crystal; system; theory; remark; dissociation energy (T = 0 K) [eV]
dissociation of CoOF⁻ into CoO⁻ and F in the gas phase; -; ωB97M-V//ωB97X-D3(BJ); "not checked against measurements; a ground state's spin is unsure"; 6.18
gas-phase dissociation La(tBu)Cl2⁺ (rearranged) → La(tBu)Cl + Cl⁺; -; ωB97M-V//ωB97X-D3(BJ); not checked against measurements; 11.52
gas-phase dissociation SiPh(OMe)3⁺ → Si(OMe)3⁺ + Ph; -; ωB97M-V//ωB97X-D3(BJ); not checked against measurements; 1.94
the gas-phase dissociation Ru(dmae)⁻ → Ru⁻ + dmae; dmae: 2-dimethylaminoethoxo; ωB97M-V//ωB97X-D3(BJ); "not checked against measurements; an atom's spin-orbit lowering may be too small"; 2.85
gas-phase dissociation AlCl2(NMe2)⁺ → AlCl2⁺ + NMe2; -; ωB97M-V//ωB97X-D3(BJ); not checked against measurements; 3.37
the gas-phase dissociation chd⁺ → C6H7 (SMILES [CH]1C=CC=CC1) + H⁺; parent molecule: 1,3-cyclohexadiene; ωB97M-V//ωB97X-D3(BJ); not checked against measurements; 8.68
removal of one neutral fluorine atom from CoF₂(OH)⁺ in vacuum to leave CoF(OH)⁺; -; ωB97M-V//ωB97X-D3(BJ); "not checked against measurements; a ground state's spin is unsure"; 1.70
gas-phase dissociation Hf(OEt)⁺ → Hf + OEt⁺ (rearranged); -; ωB97M-V//ωB97X-D3(BJ); "not checked against measurements; an atom's spin-orbit lowering may be too small"; 5.39
the gas-phase dissociation NI⁻ (in loosely held pieces) → N + I⁻; -; ωB97M-V//ωB97X-D3(BJ); not checked against measurements; 0.12
gas-phase dissociation WF5(OiPr)⁺ → WF5 + OiPr⁺ (rearranged); -; ωB97M-V//ωB97X-D3(BJ); "not checked against measurements; the ion is at best metastable"; -1.14
gas-phase dissociation Te(SiMe3)Cl⁺ → Te(SiMe3) + Cl⁺; -; ωB97M-V//ωB97X-D3(BJ); not checked against measurements; 7.68
gas-phase reaction RhH₂Cl⁻ → RhHCl + H⁻; -; ωB97M-V//ωB97X-D3(BJ); not checked against measurements; 4.32